monoclinic ordered In<sub>0.5</sub>Ga<sub>0.5</sub>BN<sub>2</sub> [Pm] | SevenNet-l3i5 (machine-learned potential) | volume: 9.4 Å3/atom